First-principles data

Task: estimate the MACE-MPA-0 (machine-learned potential) result for the NbTaCN(11-20) surface [P3m1] (4.5 Å thick).
Answer: surface energy γ 2.48 J m-2

Q: What does GGA-PBE give for the tetragonal Fe2B(101) surface [I4/mcm] (8.0 Å thick) (remark: doubtful: it includes the strain energy of another functional's geometry)?
A: The surface energy γ is 2.67 J m-2.

Task: estimate the GGA-PBE result for the HCdOCl(11-20) surface [P63mc] (9.1 Å thick) (remark: doubtful: it includes the strain energy of another functional's geometry).
Answer: surface energy γ 0.33 J m-2

Task: estimate the GGA-PBE result for the MoHfN2(11-20) surface [P-6m2] (5.5 Å thick).
Answer: surface energy γ 0.96 J m-2

Task: estimate the EAM (force field) result for the (110) surface of Fe2PtNi [Pmmm] (4.2 Å film).
Answer: surface energy γ 2.13 J m-2

Q: What does GGA-PBEsol give for the InLiF4(010) surface [Pbcn] (17.6 Å thick)?
A: The surface energy γ is 0.62 J m-2.

Task: estimate the SevenNet-0 (machine-learned potential) result for the GaSc2N3(10-10) surface [P-3m1] (5.4 Å thick).
Answer: surface energy γ 1.73 J m-2

Task: estimate the PBE+D3(BJ) result for the (100) surface of In2NAs [Pmn21] (7.8 Å film) (remark: doubtful: it includes the strain energy of another functional's geometry).
Answer: surface energy γ 0.55 J m-2